Simulation summary

Within DFT-PBEsol, neutral gallium on the indium site (site 2 of 3) in ordered In0.6Ga0.4As (space group Cm) (30 atoms per supercell) is found to have a calculated HOMO-LUMO gap of 0.000 eV.
Within DFT (LDA), a neutral S vacancy in Pb6SSe3Te2 (space group P3m1) (48-atom cell) is found to have a calculated HOMO-LUMO gap of 0.000 eV.
Within DFT-PBEsol, bismuth incorporated on the molybdenum sublattice (site 1 of 2) in ordered W0.25Mo0.75S2 (space group Imm2) (substituted fraction x = 1/6) is found to have a calculated HOMO-LUMO gap of 0.000 eV.
Al16As4PN11 (space group I-42m) was studied in SCAN (remark: doubtful: the moment doesn't fit the electron count, so bands are partly filled on this k-mesh), where its calculated HOMO-LUMO gap equals 0.000 eV.
Within DFT (r2SCAN), Nb substituting for Mo (site 4 of 4) in Mo4SSe7 (space group P3m1) (25% Nb) is found to have a calculated HOMO-LUMO gap of 0.000 eV.
Antimony incorporated on the selenium sublattice (next to 3 Hf) in HfZrS3Se (space group P3m1) (substituted fraction x = 1/6) was studied in DFT-PBE (remark: doubtful: the moment doesn't fit the electron count, so bands are partly filled on this k-mesh), where its calculated HOMO-LUMO gap equals 0.000 eV.
Within DFT (r2SCAN), a neutral selenium self-interstitial in ordered SnSe0.5Te0.5 (space group R-3m) (28 atoms per supercell) is found to have a calculated HOMO-LUMO gap of 0.000 eV.
Within DFT-PBEsol, arsenic incorporated on the sulfur sublattice (site 3 of 3) in Pb3S2Se (space group P-1) (substituted fraction x = 1/12) is found to have a calculated HOMO-LUMO gap of 0.000 eV.